r²SCAN run on Y3HfO [Pm-3m] finished: DOS within ~0.2 eV of EF = 1.153 states/eV per atom, polarization-averaged intraband plasma energy = 3.168 eV, directionally averaged resistivity–mean free path product = 15.09 10⁻¹⁶ Ω m²
r²SCAN run on Mo4 Ta1 W1 [Cmmm, No. 65], (010)-plane biaxial strain: -3%, cell clamped out of plane finished: lowest zone-centre optic mode frequency (negative when imaginary) = 152.9 cm-1
LDA run on CaSnTe2 [P4/mmm] (remark: doubtful: the gap is so narrow that the bands may be inverted) finished: conduction-band effective mass = 0.08 mₑ
r²SCAN run on Au1 Ni1 [P4/nmm, No. 129], pressurized to 4 GPa (remark: without LO-TO splitting) finished: highest-frequency Γ mode without LO–TO splitting = 255 cm-1
HSE06 run on ScTiZr6Cu4 [I4mm], -1.2% biaxial strain in the (001) plane finished: calculated VBM–CBM gap = 0.00 eV
MACE-MPA-0 (machine-learned potential) run on Ba1 Ga3 La2 [P4/mmm, No. 123] finished: bulk modulus B = 37 GPa
r2SCAN+SOC run on Mo1 Ru2 Si3 [P4/mmm, No. 123] finished: DOS within ~0.4 eV of EF = 0.469 states/eV per atom
HSE06 run on Cu1 Mn3 [Pm-3m, No. 221], constrained to the Mn3Pt lattice finished: net magnetization = 2.96 μB per atom